Computed values

## CuAsO2 (space group C2)
DFT (PBEsol) results
shear modulus (Hill average): 27.11 GPa
Young's modulus (Hill average): 66.87 GPa
Poisson's ratio (Hill average): 0.233
longitudinal speed of sound in a polycrystal: 4.028 km/s
transverse speed of sound in a polycrystal: 2.375 km/s
elastic Debye temperature: 319.7 K